Simulation summary

With WC, we obtain for V4Pt5Pd (P4/mmm) an electronic density of states near the Fermi level (within about 0.4 eV) of 0.834 states/eV per atom.
With GGA-PBEsol, we obtain for Zn incorporated on the Ni sublattice in MnNi2Al4 (R-3m) (1 out of 8) an energy of substitution of 1.22 eV.
With rMS-RPBEl, we obtain for a neutral N vacancy (site 2 of 5) in Ga2B3N5 (Cm) (30-atom cell) a total magnetic moment per cell of 0.999 Bohr magnetons and a maximum spin magnetic moment on a single atom of 0.154 Bohr magnetons.
Calculations on Ti incorporated on the Sc sublattice (8-fold site) in Sc3Zn2In (P4/mmm) (1 out of 12) with r²SCAN yield an electronic density of states near the Fermi level (within about 0.4 eV) of 0.582 states/eV per atom, a spin polarization P close to the Fermi level of 9.67 % and a maximum spin magnetic moment on a single atom of 1.075 Bohr magnetons.
With PET-OMat-S (machine-learned potential), we obtain for Hf2RePt (Cmmm) a c44 of 82.98 GPa, a VRH Poisson's ratio of 0.306, a polycrystalline longitudinal elastic wave velocity v_l of 4.190 km/s, a polycrystalline shear wave velocity of 2.213 km/s and a Debye temperature from elastic wave velocities of 281.5 K.
With HSE12s, we obtain for Mg2NiSi (P63/mmc) an electronic density of states near the Fermi level (within about 0.4 eV) of 0.256 states/eV per atom.
Calculations on CaPd3Au2(0001) surface (R-3m) (21.0 Å thick film) with SCAN+rVV10 yield a WF of 3.81 eV.
With AM05, we obtain for ordered Mg0.5Hg0.5Se (I-42d) a calculated largest gap near E_F of 0.789 eV and a calculated gap between the highest occupied and lowest unoccupied levels of 0.789 eV.
Calculations on La incorporated on the Zr sublattice in ZrS (P4/nmm) (1 out of 16) with MACE-MPA-0 (machine-learned potential) yield an energy of substitution of -0.32 eV.
With r²SCAN, we obtain for a neutral Ni vacancy in Ru2CoNi2Al5 (P4/mmm) (40-atom supercell) (remark: doubtful) a total magnetic moment per cell of 2.319 Bohr magnetons.
Calculations on Cs2WBr6(111) surface (Fm-3m) (18.3 Å thick film) with GGA-PBEsol yield a surface formation energy of 0.08 J/m².
Calculations on a neutral Mg-on-Cd antisite in CsMg3CdAs3 (Pmm2) (32-atom cell, from the pure elements) with MACE-MPA-0 (machine-learned potential) yield an energy of formation of -0.73 eV.
Calculations on the (110) surface of NaCdAs (F-43m) (9.2 Å film) with HSE yield an EA of 3.07 eV.
Calculations on TiPd2SiGe (I4mm) with PBEsol+DMFT yield a largest screened d-shell local moment in the paramagnetic phase of 0.300 Bohr magnetons, a largest instantaneous d-electron local moment of 1.684 Bohr magnetons and a quasi-particle mass in units of the bare band mass of 1.231.
Calculations on Ag7Cu2(0001) surface (R-3) (13.6 Å thick film) with vdW-DF2 yield an electronic density of states near the Fermi level (within about 0.2 eV) of 0.293 states/eV per atom.
Calculations on a neutral Si interstitial in ordered Sn0.2Si0.8 (Cm) (30-site supercell, μ_Sn at the Sn-rich limit) with vdW-DF3-opt1 (remark: doubtful: it includes the strain energy of another functional's geometry) yield an energy of formation of 2.71 eV.
With HSEsol, we obtain for Pd5Au4Ag2(010) surface (P-1) (4.8 Å thick film) a calculated electronic band gap of 0.00 eV.
With SevenNet-0 (machine-learned potential), we obtain for Sc2Zr2N3 (C2/m) (remark: without LO-TO splitting) a highest-frequency Γ mode without LO–TO splitting of 538 cm^-1.
Calculations on Ge incorporated on the C sublattice (site 1 of 2) in Ta4InC3 (P63/mmc) (16.7% Ge doping) with GGA-PBEsol yield an electronic density of states near the Fermi level (within about 0.4 eV) of 0.407 states/eV per atom.
With HISS+SOC, we obtain for hexagonal SrNiO3 (P63/mmc) (remark: doubtful: the cell is unstable against strain in DFT) a c11 of 200.0 GPa, a c12 of 65.51 GPa, a c13 of 37.02 GPa, a c33 of 331.6 GPa and a c44 of -18.44 GPa.
Calculations on ordered In0.5Al0.5N(010) surface (Pna21) (10.0 Å thick film) with GGA-PBEsol yield an IP of 5.61 eV.
Calculations on AlSiP3(001) surface (Pnma) (9.1 Å thick film) with SOGGA yield a surface formation energy of 0.86 J/m².
Calculations on a neutral Cu vacancy in MnNiCu2 (P4/mmm) (32-atom simulation cell, with respect to the elemental phases) with r²SCAN yield an energy of formation of 1.35 eV.
With HSE, we obtain for Ta4Mo3 (P6/mmm) a formation energy of -0.04 eV atom⁻¹.